Simulation summary

HSE predicts that an O atom (bonded to 1 Al at 1.81 Å and 2 Hf at 1.99 to 2.16 Å; 0.8 Å into the amorphous HfO2 from the SiO2/HfO2 interface nearest the channel's lower face) in a stack of Al-incorporated HfO2/SiO2 on Si(001) (remark: one small model of the interface) has a q_O (IAO, ground state) of -0.79 e.

HSE predicts that an O atom (bonded to 2 Si at 1.64 to 1.71 Å with an angle of 134°; 2.8 Å from the defect's centre; 2.1 Å into the Si from the interface) at a regular Si-Si bond with added H (charge +1; 1.9 Å into the Si from the interface) in a stack of SiO2/Si(001) stack (structure 2) (remark: one small model of the interface) has a q_O (IAO, ground state) of -0.86 e.